Calculated properties

* FeSSe [#31], biaxially strained by +1.2% in the (100) plane: GW (G0W0 from PBEsol) computed smallest direct gap 1.010 eV
* Al2AsSb [#160]: PBE0 computed VBM–CBM gap 1.74 eV
* MnFe6Co intermetallic [#123], P4/mmm ordering, 0% unlike pairs: r²SCAN+rVV10 average DOS within approximately ±0.4 eV of the Fermi level 0.721 states/eV per atom, spin polarization around the Fermi energy -30.34 %, maximum local spin moment 2.891 μ_B
* Cu3Au-type Cu3Pd: r2SCAN (remark: doubtful) ⟨v_F⟩ 6.776 10⁵ m/s
* CN3Nb4 [#65]: LAK average DOS within approximately ±0.2 eV of the Fermi level 0.363 states/eV per atom
* zirconium sulfide (Zr3S4) [#65], biaxially strained by +3% in the (100) plane: PBE average DOS within approximately ±0.2 eV of the Fermi level 0.494 states/eV per atom, average in-plane stress (tensile positive) 4.429 GPa
* BiSbS3, sheet: PBEsol conduction band minimum below the vacuum level 5.02 eV
* indium gallium antimonide (InGa4Sb5) [#119]: PET-OMat-S (machine-learned potential) average volume per atom 31.3 Å^3/atom